{"compound": "intermetallic TaNiAl", "space_group": "No. 74", "method": "hybrid DFT (HSE06)", "lowest Γ-point phonon frequency excluding acoustic modes (imaginary reported as negative) [cm^-1]": 71.65}
{"compound": "Sr6Bi3IBr2", "space_group": "C2/m", "method": "DFT (PBEsol)", "average volume per atom [Å3/atom]": 37.4}
{"compound": "intermetallic RhCu₂Al", "space_group": "No. 99", "method": "HISS", "density of states within about 0.2 eV of the Fermi energy [states/eV per atom]": 0.226, "Fermi-surface average of v_F [10⁵ m/s]": 8.110}
{"compound": "tin silicide SnSi₅", "space_group": "No. 119", "method": "TASK", "effective mass of electrons [m0]": 0.29}
{"compound": "ordered Cs₀.₅Rb₀.₅H₂N", "space_group": "No. 6", "method": "rMS-RPBEl", "remark": "doubtful: it includes the strain energy of another functional's geometry", "E_form [eV atom⁻¹]": -0.20}
{"compound": "intermetallic MgAuCuSn", "space_group": "No. 216", "method": "rev-vdW-DF2", "density of states within about 0.2 eV of the Fermi energy [states/eV per atom]": 0.301, "Fermi-surface average of v_F [10⁵ m/s]": 9.509}
{"compound": "wurtzite cadmium telluride", "space_group": "No. 186", "system": "uniaxially strained by -1% along [0001]", "method": "DFT (r2SCAN)", "lowest Γ-point phonon frequency excluding acoustic modes (imaginary reported as negative) [cm^-1]": 27.64}
{"compound": "BaSrSe2O6", "space_group": "R-3", "system": "+1.5% uniaxial strain along [1-100]", "method": "MACE-MPA-0 (machine-learned potential)", "strain energy E_s [meV/atom]": 0.717, "uniaxial tensile stress (negative in compression) [GPa]": 0.823}